compound & symmetry & method & formation energy per atom [eV atom⁻¹] \\
\hline
rhombohedral NbS2H & R3m, no. 160 & HSE06+D3(BJ) & -1.06 \\